{"formula": "CdI2-type MgBr₂", "case": "In on the Mg site (In_Mg), -0.5% equibiaxial strain parallel to (0001), In doping level 25%", "experiment": "undoped MgBr2 (P-3m1): band gap 8.2 eV", "xc": "GGA-PBEsol", "calculated widest band gap in the vicinity of the Fermi level [eV]": 1.784, "calculated energy gap between occupied and unoccupied states [eV]": 0.000}
{"formula": "NiCu", "sg": "P-6m2", "case": "(11-20) surface, 4.9 Å film", "xc": "GGA-PBEsol", "surface formation energy [J/m^2]": 2.39}
{"formula": "Al₆PAs₃Sb₂", "sg": "Cm", "case": "neutral As vacancy (V_As) (site 3 of 3), 36-site supercell", "xc": "mBJ", "largest single-site spin moment (m_max) [μB]": 0.045}
{"formula": "NiAgCu₂", "sg": "P2₁/m", "xc": "EAM (force field)", "modulus of rigidity (Hill average) [GPa]": 28.04, "modulus of elasticity (Hill average) [GPa]": 77.87, "VRH Poisson's ratio": 0.389, "aggregate compressional wave velocity V_P [km/s]": 4.109, "transverse wave speed c_T in a polycrystalline solid [km/s]": 1.753, "Debye temperature (elastic) [K]": 248.6}
{"formula": "zinc-blende GeC", "sg": "F-43m", "xc": "MACE-MPA-0+D3(BJ) (machine-learned potential)", "modulus of rigidity (Hill average) [GPa]": 111.8, "modulus of elasticity (Hill average) [GPa]": 277.7, "elastic stiffness constant C11 [GPa]": 279.4, "elastic stiffness constant C12 [GPa]": 129.3, "elastic stiffness constant C44 [GPa]": 146.1, "VRH Poisson's ratio": 0.242}
{"formula": "LaNbO4", "sg": "I41/a", "case": "Sr substituting for La, 1 in 4", "xc": "GGA-PBE", "remark": "doubtful: it relaxed to a cell whose proportions differ from the given one's by over 8%", "net spin magnetic moment per cell [μB]": 0.999, "largest single-site spin moment (m_max) [μB]": 0.069}
{"formula": "InYAl₂N₄", "sg": "P-42m", "xc": "HSE", "calculated widest band gap in the vicinity of the Fermi level [eV]": 2.389, "calculated energy gap between occupied and unoccupied states [eV]": 2.389}
{"formula": "Al₄P₂AsSb", "sg": "R3m", "case": "(11-20) surface, 4.0-Å-thick slab", "xc": "revPBE+D3(BJ)", "ionization energy [eV]": 5.58}
{"formula": "SnSiS₄", "sg": "P-4m2", "case": "As on the S site (As_S) (next to 2 Si), substitution level 1/16", "xc": "PBE+D3(BJ)", "remark": "doubtful", "net spin magnetic moment per cell [μB]": 0.332, "largest single-site spin moment (m_max) [μB]": 0.116}
{"formula": "NiZnS₄", "sg": "P2₁/c", "case": "(0 1 0) surface, 8.6-Å-thick slab", "xc": "r²SCAN", "average nearest-neighbour interatomic distance [Å]": 2.166, "film thickness measured between the outermost atomic centers [Å]": 7.112, "smallest interatomic separation [Å]": 2.047}
{"formula": "MgZnO2", "sg": "R-3m", "case": "(11-20) surface, 8.9 Å film", "xc": "HSE06@PBE", "conduction band minimum below the vacuum level [eV]": 3.24}
{"formula": "BaSnS₂", "case": "(010)-oriented slab, thickness of about 12 Å, with substitution of the outermost Ba by Ca", "xc": "HSE06@PBE", "calculated band-gap energy [eV]": 2.41}